First-principles data

| formula | space group | theory | result |
|---|---|---|---|
| Nb3Hg4Sr2O10 | Cmmm, no. 65 | r²SCAN+rVV10 | calculated density 7.63 g/cc; decomposition energy ΔEd (compound minus competing phases) 56 meV per atom; atomization energy per atom 5.34 eV per atom; electronic DOS g(EF) 0.08 per eV per atom |
| BiSnPtIr2Hf2ScTe | Cm, no. 8 | r²SCAN | calculated density 12.33 g/cc; decomposition energy ΔEd (compound minus competing phases) 61 meV per atom; atomization energy per atom 5.89 eV per atom |